Computed values

revPBE+D3(BJ) run on GeO8Si2Sn [Pm] finished: harmonic average of the effective mass of holes over crystal directions = 1.464 mₑ
rSCAN run on Mg5O7Zn2 [Immm] finished: harmonic average of the effective mass of holes over crystal directions = 1.592 mₑ
LDA run on BaAl2HfO6 [Imm2] finished: harmonic average of the effective mass of holes over crystal directions = 1.305 mₑ
PBEsol run on Mg3ZnO4 [C2/m], -1.2% biaxial strain in the (001) plane (remark: doubtful) finished: harmonic average of the effective mass of holes over crystal directions = 1.206 mₑ
r²SCAN run on HfO8PbSi2 [Imm2] finished: harmonic average of the effective mass of holes over crystal directions = 1.749 mₑ
AM05 run on O6Pb2TiZr [P4mm], +2.4% biaxial strain in the (110) plane finished: harmonic average of the effective mass of holes over crystal directions = 0.546 mₑ
PBEsol run on PbS3Se3Zn5 [P3m1] finished: harmonic average of the effective mass of holes over crystal directions = 0.457 mₑ
GLLB-SC run on TaNbO5 [I4mm], at 8 GPa (remark: doubtful) finished: harmonic average of the effective mass of holes over crystal directions = 1.482 mₑ
PBEsol run on As6SSe4Te4, sheet finished: harmonic average of the effective mass of holes over crystal directions = 0.415 mₑ
PBEsol run on Al2LaO6Y [I-42m], on the lattice of LaBiAl2O6 (remark: doubtful) finished: harmonic average of the effective mass of holes over crystal directions = 1.098 mₑ
PBEsol run on Al3As2Sb [Cm], +3% biaxial strain in the (001) plane finished: harmonic average of the effective mass of holes over crystal directions = 0.187 mₑ, total energy per atom referenced to zero strain = 14.88 meV/atom, average in-plane stress (tensile positive) = 3.129 GPa
LDA run on ClCsFRb [P4mm] (remark: doubtful) finished: harmonic average of the effective mass of holes over crystal directions = 2.243 mₑ
PBEsol run on C6GeSi5 [P3m1] finished: harmonic average of the effective mass of holes over crystal directions = 0.605 mₑ
PBE+D3(BJ) run on Li2CuClBr2 [P3m1] (remark: doubtful) finished: harmonic average of the effective mass of holes over crystal directions = 2.107 mₑ
PBEsol run on Ge2Si [Imm2], at 8 GPa finished: harmonic average of the effective mass of holes over crystal directions = 0.147 mₑ
PBEsol run on HfSi3C4 [P-4m2] (remark: doubtful) finished: harmonic average of the effective mass of holes over crystal directions = 0.728 mₑ
PBE run on ordered WS1.25Se0.75 [P3m1], -2% biaxial strain in the (0001) plane finished: harmonic average of the effective mass of holes over crystal directions = 1.182 mₑ
GFN1-xTB (tight binding) run on C6Si5Sn [P3m1], -1.2% biaxial strain in the (10-10) plane finished: harmonic average of the effective mass of holes over crystal directions = 1.199 mₑ, total energy per atom referenced to zero strain = 4.631 meV/atom, average in-plane stress (tensile positive) = -5.419 GPa
LDA run on O2Si [Fddd], +3.6% uniaxial strain along [001] finished: harmonic average of the effective mass of holes over crystal directions = 1.842 mₑ, total energy per atom referenced to zero strain = 4.873 meV/atom, applied uniaxial stress (σ > 0 for tension) = 3.442 GPa
r²SCAN run on ordered Ge0.125Si0.875C [P3m1] finished: harmonic average of the effective mass of holes over crystal directions = 0.605 mₑ
PBEsol run on BaPbSn2O6 [P4/mmm] (remark: doubtful) finished: harmonic average of the effective mass of holes over crystal directions = 1.429 mₑ
LDA run on LaO3Y [Cm], +1% biaxial strain in the (001) plane (remark: doubtful) finished: harmonic average of the effective mass of holes over crystal directions = 1.624 mₑ
r²SCAN run on H4KN2Na [Pm] (remark: doubtful) finished: harmonic average of the effective mass of holes over crystal directions = 1.517 mₑ
GLLB-SC run on AlBN2 [Amm2] (remark: doubtful) finished: harmonic average of the effective mass of holes over crystal directions = 1.267 mₑ
MS2 run on Mg5PbS3Se3 [Cm] (remark: doubtful) finished: harmonic average of the effective mass of holes over crystal directions = 1.216 mₑ
PBEsol run on GaAl7N8 [Pmm2] (remark: doubtful) finished: harmonic average of the effective mass of holes over crystal directions = 1.139 mₑ
PBEsol run on Ag2As2HgS6Zn [P1], on the lattice of Ag2CdHgAs2S6 (remark: doubtful) finished: harmonic average of the effective mass of holes over crystal directions = 0.698 mₑ
PBE run on RbO4Cl [F-43m], +2.4% biaxial strain in the (001) plane (remark: doubtful) finished: harmonic average of the effective mass of holes over crystal directions = 3.453 mₑ
PBE run on ZrSn2GeSi2N8 [Pm], -3% uniaxial strain along [001] (remark: doubtful) finished: harmonic average of the effective mass of holes over crystal directions = 1.851 mₑ
r²SCAN run on CdS2Te2Zn3 [Cmm2] finished: harmonic average of the effective mass of holes over crystal directions = 0.290 mₑ
LDA run on GeO4Zn3 [R3m] (remark: doubtful) finished: harmonic average of the effective mass of holes over crystal directions = 3.385 mₑ
rSCAN run on B2NP [Cmm2] finished: harmonic average of the effective mass of holes over crystal directions = 0.479 mₑ